According to PBEsol+SOC, trigonal ZnHfN2 (P3m1) (at a pressure of 10 GPa) has a calculated energy gap of 2.18 eV.

At the hybrid DFT (HSE06) level, orthorhombic In2Al2AsSb3 (Pmm2) shows a calculated lowest direct bandgap of 0.974 eV.

According to DFT-PBEsol, triclinic PbAg2SiS3Se (P1) has a bulk modulus B of 41 GPa.

At the DFT (r2SCAN) level, tetragonal CaCu2SiS4 (I-42m) (+1.6% [100] uniaxial strain) shows a lattice constant c of 8.938 Å, a calculated density of 3.433 g/cm^3, an average nearest-neighbor distance ⟨dNN⟩ of 2.259 Å, a minimum first-shell distance around Si of 2.127 Å, a longest Si–neighbour distance in the first coordination sphere of 2.127 Å and a mean transverse normal strain of -0.831 %.

According to HSE06+BSE, ferroelectric LiNbO3 (R3c) ((0001)-plane biaxial strain: -2%) has an Eb^exc of the direct-exciton ground state of 0.679 eV, a lowest optically allowed excitonic transition energy of 4.624 eV and a refractive index at λ = 589 nm from the Bethe–Salpeter equation of 2.370. Measurements on unstrained LiNbO3 (R3c) find a refractive index of 2.3 (at 515 nm).

At the DFT (r2SCAN) level, B2 CoFe (Pm-3m) shows a DOS within ~0.2 eV of EF of 0.342 states/eV per atom, an average Fermi velocity of 6.661 10⁵ m/s, a near-EF spin polarization of -25.07 % and a maximum site-projected spin moment of 3.102 μ_B. Experimentally, it has an ordered moment of 2.9 μB (for Fe).

According to DFT-PBEsol, tetragonal AgHg2BS4 (I-4) has a single-crystal elastic constant C33 of 95.72 GPa, a single-crystal elastic constant C44 of 27.52 GPa, a Poisson's ratio (Hill) of 0.366, a vL (polycrystal) of 3.991 km s⁻¹, a polycrystalline transverse sound velocity of 1.834 km s⁻¹ and a Debye temperature from elastic constants of 225.8 K.

At the PET-OMat-S (machine-learned potential) level, rhombohedral Ca2LaAl9 (R-3m) (remark: without LO-TO splitting) shows a top zone-centre optical mode of 361 1/cm.

At the AM05 level, tetragonal Ti4Fe (I4/m) ((001)-plane biaxial strain: +1.6%) shows a DOS within ~0.2 eV of EF of 1.357 states/eV per atom.

At the PBEsol+DMFT level, Pb2Fe2OS2F2 (I4/mmm) (-3% biaxial strain in the (001) plane) shows a calculated energy gap of 1.36 eV.

At the DFT-PBEsol level, TaGeSi (Fdd2) (on the lattice of MoGeSi) shows a DOS within ~0.2 eV of EF of 0.339 states/eV per atom, a Drude plasma energy ħω_p averaged over directions of 4.579 eV and a product of resistivity and electron mean free path, averaged over directions of 14.38 10⁻¹⁶ Ω m².

According to MACE-MPA-0 (machine-learned potential), tetragonal LiGaO2 (I-42d) has an E_f of -2.15 eV atom⁻¹.

According to DFT (r2SCAN), Ca3InN (Pm-3m) (remark: doubtful: two programs disagree under PBEsol) has an electron-phonon mass enhancement parameter λ of 0.287.

At the r²SCAN+D3(BJ)-ATM level, rhombohedral FrScSe2 (R-3m) shows an E_f of -1.82 eV atom⁻¹.

At the DFT (r2SCAN) level, KGaAsH (P3m1) (remark: doubtful: two programs disagree under PBEsol) shows a mh* (harmonic average over directions) of 0.184 m0.

According to DFT-PBEsol, orthorhombic V5Ge (Cmmm) has an E_f of -0.21 eV atom⁻¹.